Calculated properties

1. Cu2Ni (I4/mmm): MEAM (force field) lowest optical-branch frequency at the BZ center (negative for an imaginary mode) 140.8 cm^-1
2. NbZr2HfN4 (Cmmm), (001)-plane biaxial strain: +2.25%: PBEsol a-axis lattice constant 6.509 Å, unit-cell edge length b 9.195 Å, c 3.126 Å, ρ 9.050 g/cm³, average nearest-neighbor distance ⟨dNN⟩ 2.249 Å, shortest bond length from Nb to its first coordination sphere 2.287 Å
3. Li6O2ClBr (P4/mmm), +2.4% uniaxial strain along [001]: PBEsol+D3(BJ) E(ε) − E(0) 1.864 meV/atom, axial stress under uniaxial loading (tensile positive) 2.128 GPa
4. HfTi3O8 (C2/m), +0.75% shear strain between [100] and [010]: optB88-vdW (remark: doubtful) conduction-band effective mass 0.94 m₀
5. Co6WNb (P-6m2), AFM stacking of FM (0001) layers: r²SCAN (remark: doubtful: it includes the strain energy of another functional's geometry) energy relative to the ferromagnetically initialized state 40.92 meV per Co atom
6. alpha-quartz silica, (11-20)-plane biaxial strain: +1%: HSE03 theoretical bandgap energy 7.2 eV; vs measured: unstrained SiO2 (hexagonal, P3121): band gap 8.9 eV (direct)
7. TiNbHf2O8 (P-42m): SevenNet-0 (machine-learned potential) cell volume per atom 11 Å3/atom
8. Zn3CdS3Se (R3m): GW (G0W0@PBE) theoretical minimum direct band gap 2.420 eV
9. Mg3ZnCd2S3Se3 (Cm): GLLB-SC direction-averaged hole mass mh (harmonic mean) 0.517 m₀
10. CoFeLu2C2 (Pmmm), (100)-plane biaxial strain: +1.2%: PET-OMat-S (machine-learned potential) cell volume per atom 15 Å3/atom
11. TiGeSiO6 (P2), uniaxial strain ε = -3.6% along [001]: mBJ (remark: doubtful) direction-averaged hole mass mh (harmonic mean) 3.140 m₀
12. TaLi2SbO6 (R3), under 9 GPa pressure: PBE a-axis lattice constant 5.073 Å, c 13.62 Å, ρ 6.773 g/cm³, average nearest-neighbor distance ⟨dNN⟩ 1.942 Å, shortest bond length from Sb to its first coordination sphere 1.959 Å, distance from Sb to its farthest first-shell neighbor 2.008 Å